Simulation summary

O_i near the SiO₂/4H-SiC interface on the polar c-plane faces (0.6 Å into the amorphous SiO2 from interface 2, the C face, (000-1), of 4H-SiC against SiO2, bonded to 2 Si at charge 0, bonded to 2 Si at charge -2, Fermi level at the VBM of 4H-SiC, against O2 molecules) was studied in HSE (remark: one site in one model; includes a wider rearrangement of the stack; its rebonding leaves an atom further out short of a bond; the defect moves or rebonds away from this site; not checked against measurements), where its E^f (q = -1) equals 0.87 eV. Within rev-vdW-DF2 + harmonic transition-state theory, inward migration of atomic hydrogen at the (100) surface of copper (the most weakly bound atom of an adsorbed layer of 10.2 H atoms/nm² (6 per cell), with the others left on the surface, from its most stable site on the surface to that up to 2.15 Å deep, no tunneling) (remark: not checked against measurements; metastable, as a structure with another adatom moved lies lower; a lower minimum on the outer side makes the barrier from there higher; rough, as the saddle is mainly a motion of other atoms; the saddle leads to a state with another adatom moved) is found to have a common logarithm of the first-order rate constant (s⁻¹) at 200 °C of 9.2, a common logarithm of the first-order rate constant (s⁻¹) at 300 °C of 9.9 and a common logarithm of the first-order rate constant (s⁻¹) at 400 °C of 10.4. the reaction SiH3CH3* → CH3* + SiH3* on Ru/Si-terminated CsCl-type RuSi(110) precovered with 6.2 CO per nm² (0.97 nm² cell) was studied in harmonic transition-state theory on rev-vdW-DF2 (remark: this method missed its lab check on clean surfaces' barriers; it may split as it lands; the surface itself rearranges), where its log10 k_fwd (s⁻¹) at 200 °C equals -3.8, its log10 k_fwd (s⁻¹) at 300 °C equals -1.0 and its log10 k_fwd (s⁻¹) at 400 °C equals 1.0. Within ωB97M-V//ωB97X-D3(BJ), the gas-phase dissociation NbF5(NCMe) → NbF4(NCMe) + F (NCMe: acetonitrile) (remark: not checked against measurements) is found to have a ΔE_diss(0 K) of 5.24 eV. Within rev-vdW-DF2, CH₃CH₂OH adsorbed on the Ir(111) surface precovered with 7.8 × 10^14 CO/cm² (1.03 nm² cell) (remark: the layer rearranges into a higher form than its reference, and a lower one may exist) is found to have a sum of net atomic Bader charges over the adsorbate of 0.13 e, a change in surface work function after adsorption of -0.66 eV and a wavenumber of the stiffest harmonic adsorbate mode of 3557 cm⁻¹. The close-packed step with a square microfacet (A-step) on the Ti termination of the (111) surface of titanium nitride (TiN) in Fm3̄m (unreconstructed, one layer high, from the vicinal (335) surface with terraces 9.5 Å wide, lowest-energy edge termination in PBEsol at midway chemical potentials, whose least coordinated atom is N with 3 neighbours, with 1.3 more N atoms per period than the crystal and its terraces would have, mean over the Ti atoms with 3 neighbours within 2.53 Å) was studied in GGA-PBEsol, where its atomic shift from the bulk-truncated position perpendicular to the vicinal plane (positive toward the vacuum) equals -0.16 Å, its mean bond strain with respect to the bulk crystal equals -5.2 % and its occupied d-band center relative to the Fermi level equals -2.71 eV. Within HSE06 ΔSCF on r²SCAN+rVV10 geometries, an O atom (bonded to N, and to Si of the surface) of intact adsorbed N2O on bare β-Si3N4(0001) (coverage 0.67 per nm²) (remark: not checked against measurements; the surface is metastable, as it has a lower form; less sure, as electrons probably drifted into a level that the hole pulls down) is found to have an O 1s core-level shift (CLS) from the line of O bound to N in gas-phase N₂O of -2.91 eV. Within HSE06 ΔSCF on r²SCAN geometries, an O atom (neighbours Zn at 1.91 Å (which has 4 O), Zn at 1.94 Å (4 O), In at 2.14 Å (5 O), In at 2.37 Å (4 O); 3.3 Å from the defect) at an O vacancy holding one H (charge -1; as H on metal; the missing O was bonded to 3 In and 1 Zn; nearest metals In at 2.1 Å, Zn at 2.3 Å, In at 2.4 Å, In at 2.4 Å and In at 3.1 Å) in amorphous In-Ga-Zn-O (In:Ga:Zn = 1:3:6) (remark: not checked against measurements; a learned potential made the glass; it may ionize in a larger cell; metals trap two of the electrons, and in HSE06 such forms are almost never as stable as charge +1; without the cell's charged background, about 0.2 eV higher per unit of positive charge) is found to have an O 1s binding energy relative to the average for oxygen in the defect-free film of -0.93 eV.